Relaxed structures from a DFT study of the aqueous equilibrium [Ce(H2O)8]³⁺ + C3H6NO2⁻ ⇌ [Ce(C3H6NO2)(H2O)7]²⁺ + H2O; ligand, in any protonation state: L-alaninate

They can include metastable forms and fragments. Learned potentials proposed many of the starting structures.

A dissolved species (3 C, 1 Ce, 16 H, 1 N and 7 O atoms, charge +2, doublet), relaxed in B3LYP-D4 in a continuum of water:
28
pbc="F F F"
Ce 0.489 -1.017 1.507
N -1.076 2.364 -2.168
C -1.352 0.894 -2.157
C -0.847 0.25 -3.443
C -0.735 0.277 -0.901
O -0.094 1.013 -0.101
O -0.897 -0.96 -0.716
H -0.068 2.561 -2.246
H -1.407 2.818 -1.306
H -2.444 0.787 -2.078
H -1.318 0.723 -4.317
H -1.109 -0.816 -3.441
H 0.247 0.346 -3.526
O 0.229 -0.308 3.983
O 2.182 -1.401 -0.435
O 0.914 -3.1 1.988
O 2.656 0.245 2.129
O -2.017 -1.224 2.1
H -1.546 2.818 -2.963
H -0.261 0.515 4.146
H 1.055 -0.214 4.484
H 3.062 -1.706 -0.162
H 2.344 -0.634 -1.007
H 1.134 -4.038 1.987
H 3.207 0.566 1.398
H 2.583 0.99 2.748
H -2.289 -0.964 2.995
H -2.643 -0.786 1.501

A dissolved species (3 C, 1 Ce, 16 H, 1 N and 7 O atoms, charge +2, doublet), relaxed in B3LYP-D4 in a continuum of water:
28
pbc="F F F"
Ce 0.578 -1.227 1.39
N -1.194 2.555 -1.815
C -1.331 1.079 -2.016
C -0.811 0.681 -3.392
C -0.623 0.348 -0.873
O -0.025 1.015 0.014
O -0.684 -0.912 -0.867
H -1.732 3.073 -2.524
H -0.212 2.857 -1.886
H -2.405 0.856 -1.934
H 0.265 0.897 -3.483
H -1.356 1.224 -4.178
H -0.969 -0.396 -3.542
O -0.124 0.345 3.312
O 2.142 -2.027 -0.491
O 1.178 -2.924 2.619
O 2.774 0.061 1.872
O -1.861 -2.008 1.745
H -1.534 2.845 -0.888
H -0.098 1.295 3.116
H 0.338 0.247 4.161
H 3.086 -2.139 -0.298
H 2.105 -1.514 -1.315
H 1.389 -3.759 3.052
H 2.884 0.885 1.371
H 2.914 0.31 2.8
H -2.563 -1.432 1.402
H -2.132 -2.236 2.648

A dissolved species (3 C, 1 Ce, 20 H, 1 N and 9 O atoms, charge +2, doublet), relaxed in B3LYP-D4 in a continuum of water:
34
pbc="F F F"
Ce -0.866 0.282 -0.93
N 2.245 -1.125 1.252
C 1.57 -0.808 2.523
C 2.397 0.091 3.453
C 0.21 -0.161 2.235
O 0.14 0.614 1.219
O -0.763 -0.416 2.977
H 3.042 -1.737 1.437
H 2.627 -0.272 0.836
H 1.365 -1.761 3.033
H 2.611 1.056 2.966
H 1.86 0.285 4.395
H 3.353 -0.399 3.693
O -2.261 -1.541 -2.138
O -2.518 -0.704 0.832
O -3.066 1.655 -0.971
O 0.367 -1.906 -0.506
O -1.125 0.945 -3.431
O 1.579 0.608 -1.773
O -0.314 2.814 -1.083
H -3.876 1.159 -0.774
H -0.75 0.331 -4.083
H 0.752 -2.347 -1.278
H -2.074 -0.635 1.711
H -1.903 -2.442 -2.099
H -0.875 3.392 -0.541
H 2.097 -0.213 -1.772
H 1.144 -1.699 0.129
H -2.746 -1.64 0.725
H 0.598 3.047 -0.845
H -2.468 -1.385 -3.074
H 1.652 0.957 -2.675
H -3.252 2.144 -1.789
H -0.751 1.813 -3.654

A dissolved species (3 C, 1 Ce, 18 H, 1 N and 8 O atoms, charge +2, doublet), relaxed in B3LYP-D4 in a continuum of water:
31
pbc="F F F"
Ce -0.168 0.91 -0.247
N 0.552 -1.623 -0.083
C -0.513 -2.501 0.436
C 0.013 -3.813 1.016
C -1.404 -1.715 1.418
O -1.361 -0.435 1.327
O -2.142 -2.329 2.207
H 1.337 -1.61 0.576
H 0.926 -2.013 -0.951
H -1.179 -2.728 -0.415
H 0.602 -4.349 0.257
H 0.659 -3.62 1.888
H -0.813 -4.465 1.333
O 1.902 0.877 1.293
O 1.74 0.534 -1.97
O 0.956 3.204 -0.803
O -2.136 2.38 -1.053
O -0.765 2.475 1.74
O -1.468 -0.363 -2.099
H 2.213 1.353 -2.19
H -2.203 3.257 -0.644
H 2.029 1.675 1.831
H -0.197 3.25 1.874
H 0.406 3.992 -0.668
H -1.904 0.178 -2.777
H 2.433 -0.131 -1.832
H 2.761 0.707 0.875
H 1.794 3.399 -0.354
H -0.824 2.044 2.608
H -2.232 2.533 -2.007
H -1.018 -1.071 -2.586

A dissolved species (3 C, 1 Ce, 18 H, 1 N and 8 O atoms, charge +2, doublet), relaxed in B3LYP-D4 in a continuum of water:
31
pbc="F F F"
Ce 0.103 0.428 1.776
N 0.699 -0.559 -2.321
C -0.546 -1.382 -2.24
C -0.374 -2.697 -2.994
C -0.908 -1.595 -0.765
O -2.069 -1.968 -0.497
O 0.003 -1.36 0.09
H 0.592 0.333 -1.789
H 1.504 -1.058 -1.919
H -1.343 -0.78 -2.698
H -0.131 -2.504 -4.049
H 0.428 -3.303 -2.545
H -1.312 -3.267 -2.952
O -1.637 2.314 2.198
O 0.613 -0.457 3.702
O -2.267 -0.642 1.925
O 1.376 2.601 2.47
O 2.56 0.13 0.959
O 0.217 1.723 -0.61
H 0.911 -0.813 4.546
H 2.22 2.474 2.933
H 0.883 2.429 -0.648
H 2.653 -0.358 0.125
H -3.028 -0.042 1.941
H -1.286 3.219 2.187
H -0.618 2.152 -0.859
H -2.374 -1.198 1.115
H 3.061 0.951 0.831
H 1.568 3.231 1.757
H 0.925 -0.332 -3.297
H -2.423 2.333 1.629

A dissolved species (3 C, 1 Ce, 18 H, 1 N and 8 O atoms, charge +2, doublet), relaxed in B3LYP-D4 in a continuum of water:
31
pbc="F F F"
Ce 1.178 1.309 -0.484
N -2.354 -2.144 -0.515
C -1.526 -2.546 0.665
C -1.105 -4.006 0.538
C -0.325 -1.597 0.792
O 0.36 -1.693 1.835
O -0.115 -0.8 -0.168
H -1.82 -2.222 -1.392
H -3.187 -2.742 -0.597
H -2.163 -2.405 1.55
H -0.538 -4.3 1.431
H -0.471 -4.155 -0.349
H -1.992 -4.654 0.46
O 2.551 3.108 0.801
O -0.423 0.994 -2.537
O 2.259 0.158 1.556
O -0.843 1.938 1.109
O 2.866 0.943 -1.828
O 0.447 3.711 -1.197
H -0.386 1.672 -3.23
H -1.015 1.296 1.817
H 3.095 2.818 1.551
H 1.606 -0.562 1.788
H 1.088 4.199 -1.738
H 3.616 0.793 -2.413
H -2.673 -1.169 -0.442
H 2.085 3.9 1.112
H 2.354 0.705 2.35
H -0.386 3.75 -1.693
H -1.365 0.9 -2.323
H -0.819 2.801 1.551

A dissolved species (3 C, 1 Ce, 20 H, 1 N and 9 O atoms, charge +2, doublet), relaxed in B3LYP-D4 in a continuum of water:
34
pbc="F F F"
Ce -0.396 0.212 1.157
N 0.877 0.941 -2.605
C 0.457 -0.426 -3.031
C 1.676 -1.333 -3.158
C -0.59 -0.953 -2.034
O -0.874 -2.17 -2.056
O -1.091 -0.109 -1.226
H 0.09 1.598 -2.644
H 1.612 1.304 -3.222
H -0.042 -0.33 -4.008
H 2.39 -0.909 -3.88
H 1.366 -2.322 -3.519
H 2.18 -1.454 -2.186
O -0.947 -2.318 0.739
O 1.482 -1.171 2.347
O 1.485 0.778 -0.036
O 0.475 1.826 3.003
O -3.039 0.311 1.176
O -1.265 -0.686 3.498
O -1.091 2.63 0.474
H 1.233 0.927 -1.578
H -1 -2.46 -0.236
H -0.28 -2.944 1.06
H 2.349 -0.74 2.391
H 1.268 -1.411 3.263
H 2.387 0.892 0.291
H 1.175 1.458 3.565
H 0.82 2.677 2.689
H -3.455 0.904 1.821
H -3.44 0.542 0.323
H -2.186 -0.989 3.498
H -1.213 -0.038 4.219
H -0.463 3.071 -0.12
H -1.95 2.691 0.027

A dissolved species (3 C, 1 Ce, 20 H, 1 N and 9 O atoms, charge +2, doublet), relaxed in B3LYP-D4 in a continuum of water:
34
pbc="F F F"
Ce 0.577 1.003 0.793
N -0.754 -2.722 -0.71
C -0.159 -2.331 -2.008
C -0.936 -2.841 -3.215
C 0.014 -0.802 -1.981
O 0.881 -0.356 -1.15
O -0.689 -0.063 -2.702
H -1.755 -2.507 -0.715
H -0.684 -3.736 -0.599
H 0.861 -2.747 -2.022
H -0.985 -3.941 -3.192
H -0.45 -2.537 -4.155
H -1.965 -2.447 -3.215
O 0.418 1.014 3.393
O 2.369 2.592 -0.207
O 0.225 -1.424 1.455
O -0.202 3.344 1.636
O -0.531 2.227 -1.22
O -1.968 0.614 0.972
O 2.917 0.218 1.539
H -0.389 -1.593 2.186
H -0.421 1.296 3.791
H -0.665 1.507 -1.891
H 2.008 3.308 -0.753
H 3.515 0.868 1.942
H -0.633 3.895 0.963
H -2.261 0.078 1.726
H 2.978 3.024 0.414
H -0.135 -1.949 0.655
H -2.533 1.404 0.979
H 0.63 0.168 3.82
H -1.405 2.616 -1.065
H -0.798 3.366 2.402
H 2.927 -0.547 2.137

A dissolved species (3 C, 1 Ce, 22 H, 1 N and 10 O atoms, charge +2, doublet), relaxed in B3LYP-D4 in a continuum of water:
37
pbc="F F F"
Ce -0.564 0.668 -0.929
N 3.139 -1.798 3.086
C 2.113 -1.936 2.06
C 0.871 -2.634 2.63
C 1.676 -0.621 1.391
O 1.007 -0.74 0.312
O 1.958 0.481 1.925
H 2.799 -1.205 3.847
H 3.961 -1.326 2.706
H 2.521 -2.562 1.249
H 0.107 -2.778 1.851
H 0.428 -2.032 3.441
H 1.145 -3.618 3.038
O -1.107 -1.925 -1.059
O -0.547 2.696 -2.577
O 0.619 2.331 0.617
O 1.858 0.945 -1.931
O -3.05 0.317 -1.691
O -1.662 0.078 1.347
O -0.469 -0.247 -3.395
O -2.161 2.643 -0.2
H -1.994 -2.192 -0.774
H -0.502 -2.262 -0.377
H -1.349 3.235 -2.486
H -0.449 2.531 -3.528
H 1.205 2.956 0.164
H 1.214 1.723 1.153
H 1.925 1.652 -2.592
H 2.501 1.181 -1.244
H -3.164 -0.372 -2.365
H -3.485 1.103 -2.058
H -2.63 0.01 1.36
H -1.34 -0.759 1.719
H -1.098 0.175 -4.002
H -0.728 -1.183 -3.373
H -3.023 2.366 0.147
H -1.725 3.099 0.539

A dissolved species (3 C, 1 Ce, 18 H, 1 N and 8 O atoms, charge +2, doublet), relaxed in B3LYP-D4 in a continuum of water:
31
pbc="F F F"
Ce 1.234 0.251 0.185
N -2.613 -1.631 -0.408
C -2.681 -0.417 -1.255
C -3.931 0.428 -1.029
C -1.386 0.34 -0.958
O -1.236 0.889 0.176
O -0.414 0.267 -1.769
H -3.039 -1.446 0.504
H -3.152 -2.387 -0.834
H -2.629 -0.744 -2.303
H -3.997 0.748 0.023
H -4.83 -0.159 -1.273
H -3.919 1.327 -1.666
O 2.476 1.681 -1.541
O 2.558 -1.411 -1.244
O 0.566 0.007 2.658
O 1.366 2.613 1.194
O 3.546 0.215 1.265
O 0.01 -2.013 0.276
H 1.92 2.268 -2.078
H 3.197 2.241 -1.21
H 3.469 -1.194 -1.499
H 2.572 -2.343 -0.977
H 1.106 -0.607 3.181
H -0.353 -0.268 2.81
H 2.181 3.118 1.044
H 1.194 2.676 2.147
H 3.663 0.565 2.163
H 4.053 -0.612 1.237
H 0.042 -2.409 1.16
H -0.974 -1.991 0.023

A dissolved species (3 C, 1 Ce, 22 H, 1 N and 10 O atoms, charge +2, doublet), relaxed in B3LYP-D4 in a continuum of water:
37
pbc="F F F"
Ce -0.014 0.309 1.302
N -0.006 -1.697 -2.509
C 0.856 -0.598 -2.994
C 0.589 -0.207 -4.443
C 0.714 0.565 -1.995
O 1.165 0.344 -0.822
O 0.153 1.634 -2.331
H -0.979 -1.507 -2.767
H 0.246 -2.564 -2.988
H 1.896 -0.948 -2.893
H -0.45 0.136 -4.572
H 1.262 0.602 -4.765
H 0.754 -1.074 -5.101
O 2.027 -1.199 1.928
O -1.893 1.718 2.492
O -0.099 -2.007 0.184
O 2.029 1.887 1.782
O -0.344 2.632 0.147
O -2.12 0.23 -0.239
O -1.551 -1.275 2.753
O 0.473 0.626 3.886
H -0.871 -2.563 0.364
H 2.891 1.444 1.745
H -2.777 1.64 2.1
H -2.494 -1.048 2.725
H 1.381 0.904 4.086
H -0.199 2.43 -0.816
H -2.034 0.86 -0.973
H 2.197 -1.332 2.873
H 2.075 2.59 1.115
H -2.21 -0.637 -0.666
H -1.514 -2.227 2.576
H -2.006 1.498 3.43
H -1.237 3.002 0.214
H -0.044 -1.924 -0.831
H 1.815 -2.079 1.574
H 0.32 -0.164 4.427

A dissolved species (3 C, 1 Ce, 20 H, 1 N and 9 O atoms, charge +2, doublet), relaxed in B3LYP-D4 in a continuum of water:
34
pbc="F F F"
Ce -0.153 0.675 0.361
N -0.966 -1.712 -0.477
C 0.134 -2.687 -0.585
C 0.834 -2.556 -1.941
C 1.155 -2.44 0.538
O 1.882 -3.38 0.911
O 1.223 -1.247 0.998
H -1.502 -1.688 -1.347
H -1.621 -2.005 0.251
H -0.237 -3.719 -0.475
H 1.641 -3.298 -2.03
H 1.268 -1.551 -2.062
H 0.114 -2.728 -2.756
O 1.475 1.446 2.247
O 0.187 3.146 -0.502
O -1.341 2.404 1.984
O -0.606 0.804 -2.224
O -2.709 0.899 -0.125
O 2.176 0.891 -0.822
O -1.273 -0.496 2.404
H -0.376 1.672 -2.592
H -0.68 -1.109 2.866
H 2.122 1.003 -1.784
H -3.306 0.613 0.584
H -1.896 3.071 1.55
H 2.193 0.809 2.389
H 0.061 3.815 0.189
H 1.917 2.297 2.094
H 1.063 3.331 -0.877
H -3.035 0.464 -0.928
H 2.665 0.063 -0.692
H -1.558 0.146 3.074
H -0.727 2.907 2.542
H -0.121 0.162 -2.765
